cubic Y2O3, O–H defect pair (O(i)–H(i)), charge 0, spin 1/2, about C1 symmetry, nucleus: Y with 7 O at 2.25 to 2.38 Å, 2.26 Å from the atom with the most spin by PBEsol on HSE06 geometries (remark: this charge is never the stable one; the isotropic part lacks core polarization) -> ⁸⁹Y isotropic hyperfine coupling constant 5.22 MHz, A_dip(⁸⁹Y) (A∥ = A_iso + 2A_dip) -0.59 MHz